{"compound": "otherwise H-terminated Si(001)-2×1", "system": "band of the Si-Ge stretch of GeH3 bonded to Si (mixed with the motion of the slab's own bonds; one mode per cell) at the reacting site after the step Ge2H6(g) → GeH3* + GeH3* (at the two atoms of one dimer (bare Si and bare Ge)), 2.4 nm² per periodic cell", "method": "DFT-PBEsol", "remark": "not checked against measurements; the product may have lower forms; less sure, as it couples to atoms that were held; rough, from few k-points", "integrated IR absorption intensity per cell, summed over both in-plane polarisations [km/mol]": 2.2}
{"compound": "O vacancy near the interface of SiO2 on relaxed Si0.25Ge0.75(001)", "system": "0.1 Å into the Si0.25Ge0.75 from interface 1, total charge 0, reaction: Si-Si + HF → Si-F + H-Si", "method": "RPBE + transition-state theory with a kT/h prefactor", "remark": "one path at one site in one model; an end point may not be fully relaxed; the path dips below its end; not checked against measurements", "zero-point-corrected log10 of the reverse reaction rate in s⁻¹ at 125 °C": -3.4, "zero-point-corrected log10 of the reverse reaction rate in s⁻¹ at 400 °C": 3.5}
{"compound": "organosilicate glass (SiCOH) with 25% of the bridging O atoms replaced by CH2 (Si32C16O48H32 supercell)", "system": "reaction Si-C + CH3OH → Si-OCH3 + H-C of one molecule with one Si-C bond, attack on Si bonded to 3 O and 1 C, cleaving one 1.86 Å bond to C that carries 2 H and 2 Si, at 110°, 110° and 112° to that bond, site chosen for low TS energy", "method": "r2SCAN+rVV10", "remark": "not checked against measurements; the glass is a bond-switching model", "pre-reaction complex (PRC) formation energy from the free gas molecule and the empty glass host [eV]": -0.52}
{"compound": "TiB2", "space_group": "P6/mmm, no. 191", "system": "AlB2 prototype, fully relaxed shear in the (0001)[2-1-10] slip system", "method": "DFT-PBEsol", "true stress in shear at 21% strain [GPa]": 44.3, "true stress in shear at 24.5% strain [GPa]": 47.1, "true stress in shear at 28% strain [GPa]": 48.5, "true stress in shear at 31.5% strain [GPa]": 48.3, "true stress in shear at 35% strain [GPa]": 47.2}
{"compound": "Pt(111)/wz-AlN(0001)/Pt(111) heterostructure under short-circuit conditions", "system": "8 cation planes thick, fcc Pt strained to fit the film, abrupt single-domain model, with 1/3 N removed for each outermost cation at its top interface", "method": "RPBE on r2SCAN+rVV10 geometries", "remark": "not checked against measurements; an electrode reconstructed; such voltages were far off in lab checks, mostly with the wrong sign", "built-in voltage (ΦBn,top − ΦBn,bottom)/q at D = 0 [V]": -1.19}
{"compound": "TaN", "space_group": "P-62m, no. 189", "system": "Be_i migration", "method": "PBEsol on r2SCAN geometries", "remark": "not checked against measurements", "migration barrier Em (∥ [001]) [eV]": 0.93, "migration barrier in all three dimensions [eV]": 2.08}
{"compound": "amorphous gallium zinc oxide with an atomic Ga:Zn ratio of 1:1", "system": "O atom (neighbours Ga at 1.92 Å (which has 4 O), Ga at 1.95 Å (4 O), Ga at 1.98 Å (4 O), Zn at 2.22 Å (4 O)), quenched structure 5, no defects, broadening of 1 eV, energy axis shifted so the ZnO peak matches experiment", "method": "r2SCAN with a full core hole", "remark": "such values missed their lab check; a learned potential made the glass", "leading-edge position of the O K-edge XAS at σ_abs = 0.25 Mb [eV]": 533.37, "center of gravity of the O K-edge absorption from 528 to 548 eV [eV]": 538.41, "location of the 1st of 2 maxima in the O K-edge absorption cross-section [eV]": 534.9, "energy of the 2nd of 2 maxima in the oxygen K-edge X-ray absorption spectrum [eV]": 537.9}
{"compound": "hafnon (HfSiO4)", "system": "substitutional B impurity at the Si site complexed with a substitutional Y impurity at the Hf site, charge -1, spin 1/2, about Cs symmetry, nucleus: O with 1 B at 1.48 Å, 1 Hf at 2.20 Å and 1 Y at 2.44 Å, with the most spin", "method": "DFT-HSE06", "remark": "the sign means little, as η is near 1", "CQ(¹⁷O) [MHz]": 8.98, "quadrupolar asymmetry parameter ηQ": 0.90}
{"compound": "elementary step cyclo-CH(O)CHCHCHCH* → (Cp)* + O* over Ir(100)", "method": "rev-vdW-DF2", "length of the breaking O-C bond in the transition state [Å]": 1.92, "ν‡ (magnitude of the imaginary frequency, fixed slab) [cm-1]": 376, "net Bader charge of the adsorbate at the transition state [e]": -0.74, "zero-point energy correction to the forward activation energy [eV]": -0.09}
{"compound": "SiBr3N(CH3)2* dissociation to N(CH3)2* and SiBr3* on the Si termination of ZrSi2(021) (c < a < b setting)", "method": "rev-vdW-DF2", "remark": "not checked against measurements", "energy change of the surface reaction, each species adsorbed on its own [eV]": -1.39}
{"compound": "polar orthorhombic (Pca21) Hf0.5Zr0.5O2 with Se on 1.56% of the anion sites", "system": "stress-free, one quasi-random Hf16Zr16O63Se cell, uniform polarization reversal through the tetragonal structure", "method": "HSE06 on r2SCAN+rVV10 geometries", "remark": "the tetragonal structure is distorted", "calculated bandgap (at the transition state) [eV]": 4.4}
{"compound": "Co(acac) adsorbed on Co/Si-terminated CoSi2(110)", "system": "acac: acetylacetonate", "method": "rev-vdW-DF2", "net Bader charge of the adsorbate [e]": -1.80, "work function change upon adsorption at one adsorbate per 1.21 nm² [eV]": -0.49, "ω_max of the adsorbate (harmonic) [cm-1]": 3040}